Computed values

Q: What does GGA-PBEsol give for Pt₂Rh₃Ca₂B₄ [Fmmm, orthorhombic]?
A: The density of states within about 0.4 eV of the Fermi level is 0.306 states/eV per atom, the shear modulus (Hill average) is 66.53 GPa, the Young's modulus (Hill average) is 176.4 GPa, the Poisson's ratio (Hill average) is 0.326, the longitudinal speed of sound in a polycrystal is 5.347 km/s and the transverse speed of sound in a polycrystal is 2.716 km/s.

Q: What does GGA-PBEsol give for GaTi₂B₃ [Imm2, orthorhombic]?
A: The density of states within about 0.4 eV of the Fermi level is 0.183 states/eV per atom, the shear modulus (Hill average) is 156.1 GPa, the Young's modulus (Hill average) is 372.3 GPa, the highest zone-centre vibration of the computed cell is 840.3 cm⁻¹, the Poisson's ratio (Hill average) is 0.192 and the longitudinal speed of sound in a polycrystal is 8.739 km/s.

Q: What does DFT-LDA give for In₂NiAg₃ [Pm, monoclinic] (remark: doubtful)?
A: The density of states within about 0.4 eV of the Fermi level is 0.410 states/eV per atom.

Q: What does rev-vdW-DF2 give for Pb3HgSn2Te6 [Amm2]?
A: The density of states within about 0.4 eV of the Fermi level is 0.305 states/eV per atom.

Task: estimate the r²SCAN result for PbPtSe [Pca2₁, orthorhombic] (lattice fixed to that of PtSnSe).
Answer: density of states within about 0.4 eV of the Fermi level 0.144 states/eV per atom

Task: estimate the TM result for Cu₃SrO₄ [Cmmm, orthorhombic].
Answer: density of states within about 0.4 eV of the Fermi level 0.369 states/eV per atom and largest spin moment on one atom 0.000 μB

Task: estimate the WC result for Al₉Y₂Ca [R3̄m, rhombohedral].
Answer: density of states within about 0.4 eV of the Fermi level 0.476 states/eV per atom

Q: What does r²SCAN give for LaSi₂Ge₃ [Imm2, orthorhombic]?
A: The density of states within about 0.4 eV of the Fermi level is 0.401 states/eV per atom, the highest zone-centre vibration of the computed cell is 315.0 cm⁻¹ and the energy of mixing from LaGe5 and LaSi5 in the Immm structure is 4.808 meV/atom.